DFT results

Task: estimate the HISS result for V_O–N complex near the a-HfO2/a-InGaZn4O7 interface (0.9 Å into the a-InGaZn4O7 from interface 2) (remark: one site in one model; a metastable level in HSE06; the glass itself may hold the carrier; the defect moves or rebonds away from this site; includes a wider rearrangement of the stack; the same calculation in HSE06 missed its lab check).
Answer: transition level above valence band of amorphous InGaZn4O7 (+4/+3) 3.13 eV

Q: What does HISS give for F_i near the a-Al2O3/a-InGaZn4O7 interface (at a depth of 0.1 Å in amorphous Al2O3 from interface 1, bonded to 1 Al + 1 Zn for q = +1 and to 2 Al for q = -1) (remark: one site in one model; a metastable level in HSE06; includes a wider rearrangement of the stack; involves a charge at which the stack's own anions bond to each other; the defect moves or rebonds away from this site; not converged with the cell's size; the same calculation in HSE06 missed its lab check)?
A: The transition level above valence band of amorphous InGaZn4O7 (+1/0) is 1.46 eV.